First-principles data

compound, case, theory, remark, absolute IR intensity A per cell (E-field perpendicular to the surface) [km/mol]
Q³ α-cristobalite SiO2(101) surface (4.9 SiOH nm⁻²), "band of the Si-O stretch of OH bonded to Si (mixed with the motion of the slab's own bonds; the higher in wavenumber of 2 such; 2 modes per cell) at the reacting site after the step O-HfCl3* + H2O → O-HfCl2(OH)* + HCl (earlier: HfCl4 binds at O-H and loses Cl as HCl), simulation cell of 1.6 nm²", r2SCAN+rVV10, not checked against measurements; the product may have lower forms, 5.8